Simulation summary

An In atom (bonded to 4 O at 2.04 to 2.11 Å; 1.4 Å from the defect's centre; at the interface) at an O vacancy with added 2 H (charge +2; 1.1 Å into the amorphous SiO2 from the interface) in a stack of amorphous SiO2 on an amorphous InGaZnO4 substrate (structural model 2) was studied in HSE06 ΔSCF (remark: atoms' shifts narrowly missed their lab check; one small model of the interface), where its change in the same atom's In 3d binding energy on introducing the defect equals 1.59 eV.
An In atom (with a share of the trapped electrons; neighbours O at 2.12, 2.13, 2.25, 2.28 and 2.37 Å; nearest metal In at 2.80 Å; 2.38 Å from the defect) at an O vacancy with one H 3.0 Å away (charge -1; as H on metal; the missing O was bonded to 2 In and 1 Zn; the metals nearest to the vacant site are In at 1.4 Å, In at 2.4 Å, Zn at 2.6 Å, Ga at 3.1 Å and In at 3.7 Å) in low-density a-InGaZnO4 (ρ = 4.75 g/cm³) was studied in HSE06 ΔSCF on r2SCAN geometries (remark: not checked against measurements; a learned potential made the glass; metals trap two of the electrons, and in HSE06 such forms are almost never as stable as charge +1; without the cell's charged background, about 0.2 eV higher per unit of positive charge), where its EB(In 3d) − ⟨EB(In 3d, defect-free film)⟩ equals -0.35 eV.
An In atom (with a share of the trapped electrons; neighbours O at 2.20, 2.26, 2.35, 2.48 and 2.64 Å; nearest metal In at 3.08 Å; 2.53 Å from the defect) at interstitial H (charge -1; as a hydroxyl; nearest metals Ga at 2.3 Å, Ga at 2.5 Å, In at 2.5 Å, Ga at 2.9 Å and In at 3.0 Å) in a-InGaO (In:Ga = 1:2) was studied in LAK ΔSCF on r2SCAN geometries (remark: not checked against measurements; a learned potential made the glass; metals trap two of the electrons, and in HSE06 such forms are almost never as stable as charge +1; includes a lasting rearrangement of the glass; without the cell's charged background, about 0.2 eV higher per unit of positive charge), where its EB(In 3d) − ⟨EB(In 3d, defect-free film)⟩ equals -0.36 eV.
An In atom (neighbours O at 2.10, 2.10, 2.31, 2.32 and 2.48 Å; H at 1.85 Å; nearest metal In at 3.25 Å; 1.85 Å from the defect) at an O vacancy holding one H (charge +1; as H on metal; the missing O was bonded to 4 In; nearest metals In at 2.3 Å, In at 2.4 Å, In at 2.5 Å, In at 2.5 Å and In at 3.0 Å) in am-In2O3 was studied in LAK ΔSCF on r2SCAN geometries (remark: not checked against measurements; a learned potential made the glass; without the cell's charged background, about 0.2 eV higher per unit of positive charge), where its EB(In 3d) − ⟨EB(In 3d, defect-free film)⟩ equals 0.08 eV.
An In atom (with a share of the trapped electrons; neighbours O at 2.18, 2.18 and 2.24 Å; nearest metal Zn at 2.56 Å; 1.91 Å from the defect) at an O vacancy holding one H (charge -1; as H on metal; the missing O was bonded to 2 In and 2 Zn; nearest metals Zn at 1.9 Å, In at 1.9 Å, Zn at 2.4 Å, In at 2.6 Å and Zn at 3.0 Å) in amorphous In-Zn oxide (In:Zn = 1:2) was studied in r2SCAN ΔSCF (remark: not checked against measurements; a learned potential made the glass; it may ionize in a larger cell; metals trap two of the electrons, and in HSE06 such forms are almost never as stable as charge +1; without the cell's charged background, about 0.2 eV higher per unit of positive charge), where its EB(In 3d) − ⟨EB(In 3d, defect-free film)⟩ equals -0.44 eV.
Within LAK ΔSCF on r2SCAN geometries, an In atom (with a share of the trapped electrons; neighbours O at 2.12, 2.15, 2.18 and 2.22 Å; nearest metal In at 2.78 Å; 1.96 Å from the defect) at an O vacancy (charge 0; the missing O was bonded to 3 In; nearest metals In at 1.9 Å, In at 2.0 Å, In at 2.5 Å, Zn at 3.0 Å and Zn at 3.1 Å) in a-InZnO (In:Zn = 2:1) (remark: not checked against measurements; a learned potential made the glass) is found to have an EB(In 3d) − ⟨EB(In 3d, defect-free film)⟩ of -0.59 eV.
Within r2SCAN ΔSCF, an In atom (neighbours O at 2.11, 2.16, 2.17, 2.17 and 2.30 Å; H at 1.82 Å; nearest metal Zn at 3.16 Å; 1.82 Å from the defect) at interstitial H (charge -1; as H on metal; nearest metals In at 1.8 Å, Zn at 1.9 Å, Zn at 2.5 Å, Zn at 3.0 Å and Zn at 3.0 Å) in amorphous oxide with a metal composition of In:Ga:Zn = 1:3:6 (remark: not checked against measurements; a learned potential made the glass; usually not the lowest form at this charge; without the cell's charged background, about 0.2 eV higher per unit of positive charge) is found to have an EB(In 3d) − ⟨EB(In 3d, defect-free film)⟩ of -0.67 eV.
Within LAK ΔSCF on r2SCAN geometries, an In atom (with a share of the trapped electrons; neighbours O at 2.07, 2.19, 2.25, 2.29 and 2.43 Å; nearest metal In at 2.86 Å; 2.15 Å from the defect) at an O vacancy holding one H (charge -1; as H on metal; the missing O was bonded to 3 In and 1 Ga; nearest metals In at 1.9 Å, Ga at 2.1 Å, In at 2.1 Å, In at 2.6 Å and In at 3.3 Å) in a-InGaO (In:Ga = 2:1) (remark: not checked against measurements; a learned potential made the glass; the structure isn't a minimum in HSE06; it may ionize in a larger cell; metals trap two of the electrons, and in HSE06 such forms are almost never as stable as charge +1; without the cell's charged background, about 0.2 eV higher per unit of positive charge) is found to have an EB(In 3d) − ⟨EB(In 3d, defect-free film)⟩ of -0.62 eV.
An In atom (with a share of the trapped electrons; neighbours O at 2.03, 2.11 and 2.27 Å; nearest metal In at 2.73 Å; 4.74 Å from the defect) at interstitial H (charge -1; as a hydroxyl; nearest metals Ga at 2.4 Å, Ga at 2.6 Å, Ga at 2.6 Å, In at 2.7 Å and In at 3.4 Å) in a-InGaO (In:Ga = 1:1) was studied in r2SCAN ΔSCF (remark: not checked against measurements; a learned potential made the glass; metals trap two of the electrons, and in HSE06 such forms are almost never as stable as charge +1; without the cell's charged background, about 0.2 eV higher per unit of positive charge), where its EB(In 3d) − ⟨EB(In 3d, defect-free film)⟩ equals -0.48 eV.
Within LAK ΔSCF on r2SCAN geometries, an In atom (neighbours O at 2.08, 2.09, 2.13, 2.21, 2.21 and 2.64 Å; nearest metal Ga at 3.25 Å; 2.59 Å from the defect) at interstitial H (charge +1; as a hydroxyl; nearest metals Ga at 2.2 Å, In at 2.6 Å, In at 2.6 Å, In at 2.7 Å and In at 2.7 Å) in a-InGaO (In:Ga = 3:1) (remark: not checked against measurements; a learned potential made the glass; without the cell's charged background, about 0.2 eV higher per unit of positive charge) is found to have an EB(In 3d) − ⟨EB(In 3d, defect-free film)⟩ of 0.35 eV.
Within LAK ΔSCF on r2SCAN geometries, an In atom (with a share of the trapped electrons; neighbours O at 2.08, 2.16, 2.24 and 2.33 Å; nearest metal In at 2.91 Å; 1.9 Å from the defect) at an O vacancy with one H 2.5 Å away (charge -1; as H on metal; the missing O was bonded to 2 In, 1 Ga and 1 Zn; the metals nearest to the vacant site are In at 1.8 Å, In at 1.9 Å, Ga at 2.3 Å, Zn at 2.5 Å and Zn at 3.7 Å) in amorphous oxide with a metal composition of In:Ga:Zn = 1:3:2 (remark: not checked against measurements; a learned potential made the glass; metals trap two of the electrons, and in HSE06 such forms are almost never as stable as charge +1; without the cell's charged background, about 0.2 eV higher per unit of positive charge) is found to have an EB(In 3d) − ⟨EB(In 3d, defect-free film)⟩ of -0.35 eV.
Within LAK ΔSCF on r2SCAN geometries, the metal atom (of those within 4 Å) whose 1s level changes most at an O vacancy (charge +2) in amorphous In-Ga-Zn oxide (In:Ga:Zn = 3:1:2) (remark: not checked against measurements; a learned potential made the glass; without the cell's charged background, about 0.2 eV higher per unit of positive charge; some sites aren't minima in HSE06; some sites include a lasting rearrangement of the glass) is found to have an In 3d ⟨ΔEb⟩ over 17 In sites (zero at the mean In binding energy of the film without defects) of 0.45 eV, a minimum In 3d core-level shift (CLS) across 17 In sites, referenced to the mean In binding energy in the defect-free film of -0.04 eV, an In 3d binding energy minus its mean over In atoms in the defect-free film, highest of 17 sites where the atom in question is In of 0.86 eV and an In 3d BE shift vs. the defect-free film's In mean (average of the 11 sites with 5 O as bonded neighbors) of 0.41 eV.
Within r2SCAN ΔSCF on HSE06 geometries, an In atom (bonded to 5 O at 2.11 to 2.47 Å and 1 N at 2.17 Å; bonded to the added N; 0.6 Å into the amorphous Al2O3 from the interface) at an O vacancy with added N (charge +4; spin moment 1 μB; 1.5 Å into the amorphous Al2O3 from the interface) in a stack of amorphous Al2O3 on amorphous InGaZnO4 (remark: atoms' shifts narrowly missed their lab check; one small model of the interface; the mean of any spin-split line; includes a wider rearrangement of the stack; an unsure alignment; atoms move off their sites) is found to have a change in the same atom's In 3d binding energy on introducing the defect of 0.63 eV.
An In atom (with a share of the trapped electrons; neighbours O at 2.09, 2.14, 2.15 and 2.20 Å; nearest metal In at 2.77 Å; 5.42 Å from the defect) at interstitial H (charge -1; as a hydroxyl; nearest metals Ga at 2.5 Å, Ga at 2.5 Å, In at 2.6 Å, In at 2.7 Å and In at 2.8 Å) in amorphous oxide with a metal composition of In:Ga:Zn = 4:1:1 was studied in LAK ΔSCF on r2SCAN geometries (remark: not checked against measurements; a learned potential made the glass; the structure isn't a minimum in HSE06; metals trap two of the electrons, and in HSE06 such forms are almost never as stable as charge +1; without the cell's charged background, about 0.2 eV higher per unit of positive charge), where its EB(In 3d) − ⟨EB(In 3d, defect-free film)⟩ equals -0.29 eV.
Within LAK ΔSCF on r2SCAN geometries, an In atom (neighbours O at 2.06, 2.06, 2.17 and 2.17 Å; H at 1.87 Å; nearest metal Zn at 3.07 Å; 1.87 Å from the defect) at interstitial H (charge -1; as H on metal; nearest metals In at 1.9 Å, In at 2.0 Å, In at 2.8 Å, Zn at 3.0 Å and In at 3.2 Å) in a-InZnO (In:Zn = 5:1) (remark: not checked against measurements; a learned potential made the glass; usually not the lowest form at this charge; includes a lasting rearrangement of the glass; without the cell's charged background, about 0.2 eV higher per unit of positive charge) is found to have an EB(In 3d) − ⟨EB(In 3d, defect-free film)⟩ of -0.27 eV.
An In atom (with a share of the trapped electrons; neighbours O at 2.15, 2.17, 2.23, 2.32 and 2.33 Å; nearest metal Ga at 3.03 Å; 1.99 Å from the defect) at an O vacancy with one H 2.2 Å away (charge -1; as H on metal; the missing O was bonded to 4 In; the metals nearest to the vacant site are In at 1.8 Å, In at 2.0 Å, In at 2.4 Å, In at 2.6 Å and In at 3.7 Å) in amorphous oxide with a metal composition of In:Ga:Zn = 3:1:1 was studied in LAK ΔSCF on r2SCAN geometries (remark: not checked against measurements; a learned potential made the glass; it may ionize in a larger cell; metals trap two of the electrons, and in HSE06 such forms are almost never as stable as charge +1; without the cell's charged background, about 0.2 eV higher per unit of positive charge), where its EB(In 3d) − ⟨EB(In 3d, defect-free film)⟩ equals -0.23 eV.